First-principles data

| Crystal | Case | Method | Remark | Lower bound of the atomic layer deposition temperature window, scanned over 50–400 °C [°C] |
|---|---|---|---|---|
| thermal ALD of CoAl on Al/Co-terminated CoAl(110) from Co(iPr-dad)2, then Al(CH3)2Cl, then H2 | doses: 10 Pa for 2 s then 100 Pa for 10 s then 100 Pa for 10 s, with 5 s purges, iPr-dad: 1,4-diisopropyl-1,4-diazabutadiene | a mean-field microkinetic model on optB88-vdW//rev-vdW-DF2 (worse than guessing on published processes) | this model missed its lab check; the model has no sink for the precursor's carbon, so any that stays limits growth | 350 |
| thermal ALD of Ru on Ru(0001) from Ru(cymene)(tmm), then O3 | doses: 10 Pa for 2 s then 100 Pa for 10 s, with 5 s purges, cymene: p-cymene, tmm: trimethylenemethane | a mean-field microkinetic model on r2SCAN+rVV10//rev-vdW-DF2 (worse than guessing on published processes) | this model missed its lab check; the model has no sink for the precursor's carbon, so any that stays limits growth | 350 |
| two-step (AB) thermal ALD of Rh on single-crystal Rh(111), A = RhF6, B = B2H6 | doses: 10 Pa for 2 s then 100 Pa for 10 s, with 5 s purges | a mean-field microkinetic model on r2SCAN+rVV10//rev-vdW-DF2 (worse than guessing on published processes) | this model missed its lab check; saturation is unsure, as dense layers rebuild the surface; the slab's lower magnetic state isn't used; near this end, the outcome rests on a by-product's vapour pressure, which is very unsure | 225 |
| thermal ALD of Mo on Mo(321) from Mo(C6H6)2, then O2, then H2 | doses: 10 Pa for 2 s then 100 Pa for 10 s then 100 Pa for 10 s, with 5 s purges | a mean-field microkinetic model on rev-vdW-DF2 (worse than guessing on published processes) | this model missed its lab check; every site acts as a step edge in the model; the precursor already loosens a ligand as it lands; the model has no sink for the precursor's carbon, so any that stays limits growth; saturation is unsure, as dense layers rebuild the surface; rests on which adsorbates are assumed to crowd each other; the precursor may go on decomposing, so the real window may end far lower; the film may be impure; near this end, the lack of growth may be false, as a ligand can't leave in the model | 350 |
| thermal ALD of Ir on Ir(111) from IrCp(CO)2, then N2H4 | doses: 10 Pa for 2 s then 100 Pa for 10 s, with 5 s purges | a mean-field microkinetic model on rev-vdW-DF2 (worse than guessing on published processes) | this model missed its lab check; the precursor already loosens a ligand as it lands; the model has no sink for the precursor's carbon, so any that stays limits growth; rests on which adsorbates are assumed to crowd each other; the precursor may go on decomposing, so the real window may end far lower; the film may be impure; near this end, the cycles swing, perhaps falsely, and their mean is taken | 400 |
| ABC-type thermal ALD process (A = Rh(CH2CHCH2)(CO)2, B = SiH4, C = H2) for RhSi on Si-terminated RhSi(011) in the MnP structure (lattice constants b < a < c) | doses: 10 Pa for 2 s then 100 Pa for 10 s then 100 Pa for 10 s, with 5 s purges | a mean-field microkinetic model on RPBE//rev-vdW-DF2 (worse than guessing on published processes) | this model missed its lab check; growth from the precursor alone may be false; the model has no sink for the precursor's carbon, so any that stays limits growth; a dose's limit may be the assumed depth at some temperatures | 100 |